DFT (r2SCAN) predicts that B-type terbium pyrosilicate (010) (outermost layer O (out of 3 O), subsurface O, 2 O (out of 3 O) and Si, from the bulk band edges) (remark: 4f levels left out) has an ionization energy of 7.58 eV.